First-principles data

DD-PBE0 on HSE06 geometries predicts that Ni_Ti in anatase titanium(IV) oxide (space group I4_1/amd) (charge -2, spin 1, about D2d symmetry, nucleus: Ti with 6 O at 1.86 to 2.03 Å, 2.99 Å from the atom with the most spin, mean of 4 alike) (remark: not checked against measurements) has a ⁴⁷Ti quadrupolar coupling constant of -8.13 MHz.